DFT results

Compound, Space group, Method, Volume per atom [Å³ per atom]
Y2Mn2FeCoGe4, C222, HSE, 17.8